graphite (carbon) (space group P6_3/mmc), (0001)-plane biaxial strain: +1% by rev-vdW-DF2 => ε⊥ (normal to the (0001) plane) 0.171 %
alpha-germanium(II) telluride, (0001)-plane biaxial strain: -2% by r2SCAN => ε⊥ (normal to the (0001) plane) 2.647 %
alpha-copper(I) gallium oxide, (0001)-plane biaxial strain: +1% by PBEsol => ε⊥ (normal to the (0001) plane) -0.431 %
2H-carborundum (space group P6_3mc), (0001)-plane biaxial strain: +0.8% by PBEsol => ε⊥ (normal to the (0001) plane) -0.162 %